Computed values

r²SCAN+rVV10 run on an NbOI2-type monolayer of NbOI2, at +1% biaxial strain, relaxed from a polar start (remark: not checked against measurements) finished: lattice constant along the metal-oxygen chain axis = 3.933 angstrom, unit-cell length along the halogen-bridged direction = 7.586 angstrom, geometric thickness (between the outermost planes of atomic centers) = 4.57 angstrom, metal-metal distance alternation across the halogen bridges, long minus short = 1.287 angstrom, in-plane 2D electric polarization = 146 pC/m, Z_eff per metal atom over its polar displacement = 9.2 e